First-principles data

When Zr_Y in Y-Pd-Zn compound YPdZn4 (F-43m) (site fraction 1/4) is calculated with OFR2 (remark: doubtful: it includes the strain energy of another functional's geometry), the energy of substitution is 0.69 eV.